DFT results

## MoO₃(C₉H₆NO)(H₂O)⁻ (aq), octahedral, singlet, ligand bound by 1 phenolic O and 1 ring N; ligand, in any protonation state: 8-hydroxyquinolinate
B3LYP-D4/C-PCM with 12 explicit outer waters results
mean bond length from Mo to the ligand's phenolic O: 2.108 Å
mean bond length from Mo to the ligand's ring N: 2.323 Å
mean bond length from Mo to oxo: 1.753 Å
mean bond length from Mo to water: 2.339 Å
number of hydrogen bonds donated to the outer waters: 2
number of hydrogen bonds accepted from the outer waters: 7